Relaxed structures from a DFT study of Ta on Zr's site next to interstitial O in ZrO2 (P21/c)

They can include metastable forms and reference structures, such as a clean host or a free molecule. Learned potentials proposed many of the starting structures, and made any amorphous part.

A periodic cell (O97TaZr47, charge -1), relaxed in HSE06:
145
Lattice="-4.2653 -10.3944 -5.2491 4.2653 -10.3944 5.2491 -11.1837 5.1972 5.2491" pbc="T T T"
Zr -3.372 -10.163 -3.709
O -4.959 -9.06 -2.73
O -4.486 -11.732 -2.492
O -4.499 -6.515 -2.459
O -2.589 -14.691 -1.845
O -7.842 -9.646 -1.831
O -2.607 -9.479 -1.849
O -2.57 -4.285 -1.841
Zr -6.061 -10.619 -1.516
Zr -6.165 -5.431 -1.392
Zr -8.966 -8.073 -1.176
Zr -3.797 -13.207 -1.098
Zr -3.851 -8.011 -1.085
O -7.081 -7.268 -0.993
O -2.107 -17.258 -0.752
O -7.244 -12.137 -0.802
O -2.102 -12.089 -0.792
O -12.376 -6.898 -0.78
O -2.115 -6.89 -0.777
O -0.227 -19.509 -0.09
O -5.377 -14.325 -0.13
O -0.193 -14.301 -0.143
O -10.494 -9.159 -0.132
O -5.391 -9.155 -0.107
O -0.208 -9.124 -0.14
O -10.507 -3.969 -0.149
O -5.319 -3.91 -0.12
O -0.21 -3.944 -0.113
O -4.927 -11.665 0.125
O -10.007 -6.523 0.104
O -4.916 -6.554 0.186
O -7.203 -5.55 0.592
O -8.13 -8.714 0.726
O -3.044 -13.889 0.788
O -3.029 -8.714 0.778
O -13.327 -3.507 0.785
O -3.032 -3.516 0.798
O -8.317 -3.304 0.853
Ta -6.672 -7.431 1.045
Zr -6.495 -12.773 1.092
Zr -1.337 -12.763 1.101
Zr -11.623 -7.559 1.112
Zr -1.341 -7.578 1.082
Zr -11.598 -2.423 1.114
Zr -6.504 -2.389 1.103
Zr -1.342 -2.391 1.109
Zr -1.362 -17.934 1.15
Zr -4.253 -15.361 1.519
Zr 0.898 -15.372 1.548
Zr -9.402 -10.181 1.519
Zr 0.908 -10.183 1.535
Zr -4.288 -10.137 1.509
Zr -9.123 -5.108 1.457
Zr -4.282 -4.985 1.525
Zr 0.909 -4.989 1.523
Zr -4.25 0.19 1.501
O -7.699 -11.281 1.824
O -2.556 -11.284 1.829
O -12.866 -6.106 1.829
O -2.553 -6.105 1.838
O -2.531 -0.896 1.819
O -7.663 -0.846 1.814
O -2.564 -16.456 1.872
O -5.855 -8.948 2.444
O -7.976 -6.781 2.36
O -5.83 -14.243 2.485
O -0.665 -14.247 2.508
O -10.955 -9.063 2.477
O -0.658 -9.062 2.488
O -10.918 -3.885 2.494
O -5.826 -3.853 2.522
O -0.659 -3.876 2.506
O -5.83 1.333 2.473
O -5.353 -16.933 2.732
O -5.383 -11.691 2.746
O -10.558 -6.529 2.745
O -5.437 -6.488 2.718
O -0.209 -6.533 2.739
O -5.374 -1.351 2.739
O -10.486 -1.35 2.742
O -10.499 -11.718 2.755
O -0.218 -11.718 2.752
O -8.553 -4.349 3.331
O -8.633 -14.699 3.422
O -3.544 -14.692 3.439
O -8.64 -9.486 3.404
O -3.528 -9.499 3.407
O 1.675 -9.458 3.424
O -3.504 -4.318 3.414
O -8.622 0.898 3.415
Zr -6.911 -15.812 3.729
Zr -12.064 -10.597 3.735
Zr -6.952 -10.597 3.723
Zr -1.797 -10.616 3.704
Zr -12.075 -5.402 3.702
Zr -1.787 -5.416 3.709
Zr -12.071 -0.248 3.721
Zr -6.932 -0.236 3.717
Zr -6.928 -5.488 3.81
Zr 0.466 -13.221 4.144
Zr -9.778 -7.962 4.139
Zr -4.714 -8.012 4.123
Zr -9.819 -2.873 4.097
Zr -4.702 -2.834 4.148
Zr -9.834 -13.209 4.172
Zr -4.72 -13.173 4.157
Zr 0.465 -8.002 4.156
Zr -9.825 2.37 4.172
O -2.976 -12.109 4.439
O -3.004 -6.897 4.443
O -8.119 -1.734 4.437
O -8.124 -12.099 4.456
O 2.158 -12.083 4.503
O -8.238 -6.734 4.751
O -6.275 -9.114 5.113
O -1.117 -9.124 5.102
O -6.254 -3.961 5.157
O -10.958 -11.652 5.394
O -0.665 -11.659 5.362
O -5.821 -11.635 5.364
O -5.797 -6.489 5.395
O -0.67 -6.453 5.36
O -10.964 -6.448 5.383
O -10.934 -1.283 5.357
O -5.807 -1.288 5.379
O -10.948 3.929 5.386
O -9.054 -8.732 6.038
O -3.944 -8.687 6.017
O -9.04 -3.561 5.988
O -3.934 -3.5 6.045
O -9.055 1.685 6.038
O 1.197 -8.671 6.069
Zr -2.236 -7.577 6.323
Zr -7.391 -7.574 6.427
Zr -7.375 -2.395 6.351
Zr -5.127 -10.171 6.767
Zr -5.124 -4.976 6.8
O -8.567 -11.329 7.101
O -3.421 -6.096 7.084
O -8.577 -0.927 7.093
O -8.616 -6.137 7.219
O -6.682 -9.08 7.776
O -6.701 -3.859 7.774
O -6.242 -6.53 8.026
Zr -7.818 -5.414 9.02

A periodic cell (O97TaZr47, charge -1), relaxed in DD-r2SCAN (20.6% exact exchange):
145
Lattice="-4.2734 -10.3983 -5.2344 4.2734 -10.3983 5.2344 -11.1317 5.1992 5.2344" pbc="T T T"
Zr -3.384 -10.169 -3.701
O -4.968 -9.059 -2.716
O -4.483 -11.735 -2.493
O -4.494 -6.517 -2.461
O -2.608 -14.712 -1.826
O -7.847 -9.665 -1.814
O -2.627 -9.5 -1.829
O -2.59 -4.302 -1.822
Zr -6.057 -10.612 -1.513
Zr -6.153 -5.424 -1.394
Zr -8.948 -8.068 -1.178
Zr -3.798 -13.204 -1.099
Zr -3.852 -8.006 -1.083
O -7.062 -7.27 -1.003
O -2.095 -17.28 -0.769
O -7.215 -12.161 -0.824
O -2.092 -12.11 -0.81
O -12.335 -6.92 -0.801
O -2.104 -6.911 -0.794
O -0.24 -19.513 -0.084
O -5.375 -14.33 -0.126
O -0.202 -14.302 -0.142
O -10.476 -9.16 -0.131
O -5.395 -9.149 -0.097
O -0.219 -9.125 -0.137
O -10.489 -3.973 -0.142
O -5.315 -3.91 -0.118
O -0.224 -3.945 -0.108
O -4.912 -11.662 0.115
O -9.977 -6.524 0.095
O -4.903 -6.551 0.176
O -7.183 -5.559 0.599
O -8.114 -8.708 0.722
O -3.053 -13.872 0.798
O -3.037 -8.696 0.792
O -13.306 -3.485 0.797
O -3.043 -3.492 0.816
O -8.304 -3.3 0.86
Ta -6.652 -7.441 1.04
Zr -1.358 -17.943 1.144
Zr -6.476 -12.781 1.086
Zr -1.332 -12.773 1.092
Zr -11.591 -7.565 1.104
Zr -1.336 -7.585 1.076
Zr -11.565 -2.426 1.107
Zr -6.488 -2.397 1.096
Zr -1.339 -2.394 1.106
Zr -4.243 -15.369 1.511
Zr 0.895 -15.379 1.539
Zr -9.374 -10.186 1.508
Zr 0.906 -10.191 1.528
Zr -4.277 -10.145 1.503
Zr -9.105 -5.115 1.452
Zr -4.27 -4.991 1.517
Zr 0.906 -4.995 1.516
Zr -4.24 0.187 1.492
O -2.541 -16.442 1.847
O -7.66 -11.263 1.797
O -2.534 -11.268 1.804
O -12.815 -6.087 1.802
O -2.529 -6.084 1.811
O -2.506 -0.868 1.793
O -7.625 -0.828 1.786
O -5.843 -8.95 2.441
O -7.954 -6.802 2.36
O -0.67 -14.253 2.505
O -5.817 -14.246 2.482
O -10.923 -9.059 2.47
O -0.659 -9.064 2.484
O -10.89 -3.882 2.489
O -5.815 -3.856 2.517
O -0.66 -3.874 2.503
O -5.817 1.336 2.469
O -5.327 -16.94 2.714
O -10.456 -11.72 2.738
O -5.356 -11.698 2.729
O -0.207 -11.725 2.735
O -10.518 -6.523 2.726
O -5.414 -6.496 2.698
O -0.197 -6.536 2.722
O -5.347 -1.354 2.72
O -10.445 -1.349 2.725
O -8.531 -4.361 3.327
O -8.615 -14.723 3.428
O -3.542 -14.717 3.44
O -8.617 -9.499 3.402
O -3.528 -9.526 3.416
O 1.663 -9.479 3.432
O -3.506 -4.344 3.423
O -8.605 0.878 3.419
Zr -6.882 -15.812 3.715
Zr -12.017 -10.591 3.722
Zr -6.92 -10.592 3.708
Zr -1.784 -10.615 3.691
Zr -12.031 -5.396 3.689
Zr -1.772 -5.411 3.697
Zr -12.027 -0.241 3.708
Zr -6.901 -0.229 3.703
Zr -6.896 -5.482 3.793
Zr -4.697 -13.176 4.141
Zr 0.474 -13.217 4.131
Zr -4.692 -8.008 4.109
Zr 0.472 -7.997 4.142
Zr -9.729 -7.948 4.118
Zr -9.779 -2.866 4.082
Zr -4.679 -2.828 4.132
Zr -9.797 -13.205 4.158
Zr -9.788 2.377 4.157
O -8.075 -12.119 4.421
O -2.943 -12.136 4.407
O -2.967 -6.923 4.407
O -8.068 -1.751 4.405
O 2.179 -12.106 4.474
O -8.197 -6.729 4.741
O -6.252 -9.114 5.102
O -1.106 -9.128 5.091
O -6.228 -3.963 5.145
O -0.643 -11.66 5.337
O -5.782 -11.636 5.339
O -0.647 -6.451 5.335
O -10.879 -1.281 5.333
O -10.905 -11.651 5.37
O -5.756 -6.487 5.369
O -10.912 -6.446 5.357
O -5.767 -1.283 5.353
O -10.893 3.935 5.363
O -9.021 -8.715 6.032
O -3.931 -8.667 6.017
O -9.007 -3.545 5.983
O -3.922 -3.475 6.044
O -9.027 1.706 6.034
O 1.194 -8.65 6.069
Zr -2.209 -7.583 6.302
Zr -7.332 -2.399 6.33
Zr -7.347 -7.577 6.409
Zr -5.093 -10.179 6.745
Zr -5.09 -4.98 6.777
O -3.374 -6.073 7.041
O -8.508 -11.311 7.062
O -8.516 -0.906 7.053
O -8.558 -6.122 7.192
O -6.644 -9.08 7.759
O -6.665 -3.856 7.757
O -6.19 -6.531 7.995
Zr -7.766 -5.409 8.995

A periodic cell (O97TaZr47, charge -1), relaxed in r2SCAN:
145
Lattice="-4.2817 -10.4501 -5.2588 4.2817 -10.4501 5.2588 -11.1779 5.2251 5.2588" pbc="T T T"
Zr -3.393 -10.215 -3.72
O -4.986 -9.104 -2.731
O -4.492 -11.794 -2.504
O -4.504 -6.549 -2.471
O -2.614 -14.788 -1.83
O -7.871 -9.714 -1.82
O -2.635 -9.55 -1.833
O -2.598 -4.328 -1.824
Zr -6.074 -10.67 -1.519
Zr -6.171 -5.454 -1.401
Zr -8.983 -8.113 -1.186
Zr -3.812 -13.275 -1.106
Zr -3.866 -8.05 -1.091
O -7.091 -7.304 -1.01
O -2.102 -17.369 -0.777
O -7.24 -12.224 -0.833
O -2.098 -12.174 -0.818
O -12.379 -6.958 -0.809
O -2.11 -6.949 -0.802
O -0.244 -19.611 -0.087
O -5.398 -14.402 -0.128
O -0.205 -14.375 -0.144
O -10.517 -9.207 -0.132
O -5.417 -9.197 -0.102
O -0.223 -9.171 -0.139
O -10.528 -3.995 -0.142
O -0.228 -3.966 -0.11
O -5.336 -3.93 -0.121
O -4.926 -11.72 0.117
O -10.011 -6.558 0.097
O -4.918 -6.584 0.178
O -7.21 -5.582 0.601
O -8.143 -8.754 0.726
O -3.065 -13.939 0.806
O -3.049 -8.736 0.8
O -13.354 -3.499 0.806
O -3.055 -3.506 0.825
O -8.332 -3.315 0.867
Ta -6.679 -7.475 1.045
Zr -6.498 -12.84 1.093
Zr -1.337 -12.831 1.1
Zr -11.633 -7.598 1.112
Zr -1.341 -7.617 1.083
Zr -11.605 -2.433 1.115
Zr -6.509 -2.403 1.103
Zr -1.343 -2.401 1.113
Zr -1.363 -18.029 1.151
Zr 0.895 -15.452 1.544
Zr -4.263 -15.441 1.516
Zr -9.411 -10.233 1.513
Zr -4.295 -10.191 1.508
Zr 0.904 -10.237 1.534
Zr -9.137 -5.138 1.458
Zr -4.29 -5.012 1.521
Zr 0.905 -5.015 1.52
Zr -4.258 0.194 1.497
O -7.689 -11.317 1.802
O -2.545 -11.321 1.809
O -12.863 -6.113 1.806
O -2.54 -6.11 1.814
O -2.517 -0.869 1.795
O -7.655 -0.829 1.791
O -2.553 -16.522 1.852
O -7.988 -6.838 2.368
O -5.844 -14.316 2.493
O -0.679 -14.324 2.515
O -10.967 -9.103 2.481
O -0.667 -9.108 2.494
O -5.868 -8.994 2.451
O -10.935 -3.901 2.499
O -5.842 -3.874 2.527
O -0.668 -3.892 2.513
O -5.844 1.344 2.479
O -5.347 -17.024 2.728
O -5.375 -11.757 2.743
O -0.207 -11.784 2.75
O -10.556 -6.556 2.742
O -0.198 -6.569 2.736
O -5.433 -6.528 2.712
O -10.481 -1.357 2.739
O -5.366 -1.361 2.734
O -10.493 -11.779 2.752
O -8.567 -4.386 3.348
O -8.65 -14.798 3.449
O -3.545 -9.576 3.436
O -8.65 -9.547 3.422
O -3.523 -4.369 3.443
O -8.64 0.879 3.44
O -3.557 -14.79 3.458
O 1.664 -9.53 3.453
Zr -6.91 -15.896 3.735
Zr -1.793 -10.673 3.712
Zr -12.063 -10.648 3.741
Zr -6.947 -10.65 3.727
Zr -12.078 -5.427 3.709
Zr -1.781 -5.443 3.716
Zr -12.073 -0.248 3.728
Zr -6.929 -0.235 3.722
Zr -6.921 -5.514 3.813
Zr 0.469 -13.288 4.147
Zr -4.716 -8.053 4.125
Zr -9.773 -7.995 4.137
Zr -9.822 -2.885 4.099
Zr -4.703 -2.847 4.149
Zr -9.838 -13.275 4.175
Zr -4.721 -13.245 4.159
Zr 0.467 -8.042 4.159
Zr -9.831 2.384 4.174
O -8.109 -12.182 4.438
O -2.959 -12.199 4.424
O -2.983 -6.96 4.423
O -8.102 -1.763 4.421
O 2.182 -12.171 4.489
O -8.231 -6.769 4.757
O -6.283 -9.161 5.124
O -1.12 -9.173 5.113
O -6.26 -3.982 5.168
O -10.947 -11.709 5.396
O -5.805 -11.693 5.366
O -0.648 -11.717 5.363
O -10.955 -6.477 5.385
O -5.779 -6.519 5.397
O -0.653 -6.482 5.361
O -10.921 -1.286 5.359
O -5.791 -1.29 5.38
O -10.936 3.955 5.39
O -3.952 -8.706 6.05
O -9.047 -3.559 6.016
O -9.061 -8.755 6.067
O 1.191 -8.69 6.1
O -3.943 -3.489 6.077
O -9.067 1.718 6.067
Zr -2.224 -7.616 6.334
Zr -7.378 -7.609 6.441
Zr -7.364 -2.406 6.362
Zr -5.122 -10.224 6.775
Zr -5.118 -5 6.807
O -8.547 -11.366 7.091
O -3.395 -6.1 7.069
O -8.555 -0.907 7.081
O -8.596 -6.147 7.218
O -6.681 -9.125 7.793
O -6.701 -3.874 7.792
O -6.219 -6.564 8.034
Zr -7.802 -5.44 9.039
